{"compound": "Ti3AlTe6", "space_group": "R-3", "method": "r²SCAN", "ΔEf [eV atom⁻¹]": -0.69}
{"compound": "La2NiPtO6", "space_group": "P21/c", "system": "spins ferromagnetic", "method": "r²SCAN", "magnetic moment per atom [μ_B/atom]": 0.20}
{"compound": "Mg3La3Pt2Pd", "space_group": "P-62m", "system": "under biaxial strain of +0.5% in the (0001) plane", "method": "GGA-PBEsol", "density of states within about 0.2 eV of the Fermi energy [states/eV per atom]": 0.719, "strain energy [meV atom⁻¹]": 0.296, "average in-plane normal stress (+ tensile, − compressive) [GPa]": 0.388}
{"compound": "Ag2ZnSiSSe3", "space_group": "Cm", "system": "Cm order with 50% unlike pairs", "method": "HSE", "mean atomic volume [Å3/atom]": 23.6}
{"compound": "β-CuCNS", "space_group": "P63mc", "system": "uniaxial strain ε = -4.5% along [11-20]", "method": "GGA-PBEsol", "average electron effective mass [m_0]": 0.76}
{"compound": "Mg7S5Se2", "space_group": "R-3m", "method": "LDA", "average electron effective mass [m_0]": 0.31}
{"compound": "HfVO4", "space_group": "C2/m", "system": "under biaxial strain of +2.4% in the (001) plane", "method": "GGA-PBEsol", "mean atomic volume [Å3/atom]": 13.2}
{"compound": "AgCu3Ga3", "space_group": "I4mm", "method": "GGA-PBEsol", "remark": "without LO-TO splitting", "maximum zone-center phonon frequency (no LO-TO splitting) [1/cm]": 229}
{"compound": "Ta8Cd", "space_group": "I4/mmm", "method": "r²SCAN", "mean atomic volume [Å3/atom]": 18.3}
{"compound": "Ni", "space_group": "Fm-3m", "system": "+1.5% uniaxial strain along [111], other dimensions held", "lab value": "unstrained Ni (fcc, Fm-3m): saturation moment per atom = 0.61 μB (298 K)", "method": "LDA", "magnetic moment per atom [μ_B/atom]": 0.58}
{"compound": "ScPd5Al4", "space_group": "P4/mmm", "method": "GGA-PBEsol", "density of states within about 0.2 eV of the Fermi energy [states/eV per atom]": 0.431}
{"compound": "hafnium diselenide", "space_group": "Pca21", "method": "GGA-PBEsol", "VRH shear modulus G [GPa]": 37.09, "Young's modulus E in the Hill approximation [GPa]": 97.01, "isotropic Poisson ratio (VRH)": 0.308, "aggregate compressional wave velocity VP [km s⁻¹]": 3.982, "polycrystalline transverse sound velocity [km s⁻¹]": 2.097}
{"compound": "C2H6N4Se2", "space_group": "P21/c", "method": "rVV10", "theoretical bandgap energy [eV]": 1.15}
{"compound": "InAlAs2", "space_group": "P3m1", "system": "-2% biaxial strain in the (11-20) plane", "method": "GGA-PBEsol", "mean atomic volume [Å3/atom]": 24.8}
{"compound": "BaIrGa2", "space_group": "Cmmm", "method": "GGA-PBEsol", "ΔEf [eV atom⁻¹]": -0.40}
{"compound": "In4Ga2P3As3", "space_group": "P3m1", "method": "r²SCAN", "elastic constant C13 [GPa]": 35.98, "elastic constant C33 [GPa]": 135.4, "elastic constant C44 [GPa]": 31.12, "isotropic Poisson ratio (VRH)": 0.273, "HV (empirical estimate) [GPa]": 5.372, "aggregate compressional wave velocity VP [km s⁻¹]": 4.761}
{"compound": "NiGeO3", "space_group": "R32", "system": "R32 chemical order, 88% hetero-pairs", "method": "PET-OMat-S (machine-learned potential)", "remark": "not the ground state", "bulk modulus B [GPa]": 192}
{"compound": "Pt4CoAl5", "space_group": "P4/mmm", "system": "+3% shear strain between [001] and [100]", "method": "r²SCAN", "magnetic moment per atom [μ_B/atom]": 0.09}
{"compound": "Cr13CoIr2", "space_group": "P4/mmm", "system": "on the lattice of Fe13CoIr2", "method": "vdW-DF2", "remark": "doubtful", "magnetic moment per atom [μ_B/atom]": 0.35}
{"compound": "h-gallium telluride", "system": "at a pressure of 8 GPa", "method": "rev-vdW-DF2", "density of states within about 0.2 eV of the Fermi energy [states/eV per atom]": 0.046}
{"compound": "Li2RuBr6", "space_group": "R-3", "method": "r2SCAN+rVV10", "mean atomic volume [Å3/atom]": 24.3}
{"compound": "YNi2Zn", "space_group": "Pmma", "method": "r²SCAN", "a-axis lattice constant [Å]": 4.918, "lattice parameter b [Å]": 3.932, "lattice constant c [Å]": 6.579, "theoretical density [g cm⁻³]": 7.092, "mean nearest-neighbor separation [Å]": 2.509, "distance from nickel to the closest atom in its first coordination shell [Å]": 2.441}
{"compound": "KNi2Te2", "space_group": "I4/mmm", "method": "HSE", "remark": "doubtful: it relaxed to a cell whose proportions differ from the given one's by over 8%", "density of states within about 0.2 eV of the Fermi energy [states/eV per atom]": 0.583}
{"compound": "HfTi4N5", "space_group": "Immm", "system": "uniaxial strain ε = +1% along [010]", "method": "GGA-PBEsol", "mean atomic volume [Å3/atom]": 9.8}
{"compound": "Ag2HfSO6", "space_group": "Fm-3m", "method": "HSE", "mean atomic volume [Å3/atom]": 10.4}
{"compound": "HfAgSi2", "space_group": "P4/nmm", "method": "GGA-PBEsol", "lowest zone-center optical phonon frequency (negative if imaginary) [1/cm]": 68.19}
{"compound": "Hf2Nb3CrN6", "space_group": "P3m1", "method": "MACE-MPA-0 (machine-learned potential)", "mean atomic volume [Å3/atom]": 10.8}
{"compound": "Mg6S5Te", "space_group": "C2", "method": "PET-OMat-S+D3(BJ) (machine-learned potential)", "VRH shear modulus G [GPa]": 16.54, "Young's modulus E in the Hill approximation [GPa]": 45.09, "isotropic Poisson ratio (VRH)": 0.363, "aggregate compressional wave velocity VP [km s⁻¹]": 5.510, "polycrystalline transverse sound velocity [km s⁻¹]": 2.558, "Debye temperature (elastic) [K]": 298.4}
{"compound": "Zr8SiC3", "space_group": "R-3m", "system": "at a pressure of 12 GPa", "method": "GGA-PBEsol", "density of states within about 0.4 eV of the Fermi energy [states/eV per atom]": 0.561}
{"compound": "In2Ga3P4As", "space_group": "Cm", "system": "uniaxial strain ε = +1% along [100]", "method": "GGA-PBEsol", "strain energy [meV atom⁻¹]": 0.817, "uniaxial stress σ (positive in tension) [GPa]": 1.225}
{"compound": "CaY2Pt3", "space_group": "P4/mmm", "method": "r²SCAN", "theoretical density [g cm⁻³]": 10.48, "mean nearest-neighbor separation [Å]": 2.974, "a-axis lattice constant [Å]": 3.479, "lattice constant c [Å]": 10.52, "⟨d⟩ from the Y site to its 8 NNs [Å]": 2.976}
{"compound": "B3Al4As6P", "space_group": "Imm2", "method": "HSE", "remark": "doubtful: it includes the strain energy of another functional's geometry", "ΔEf [eV atom⁻¹]": -0.23}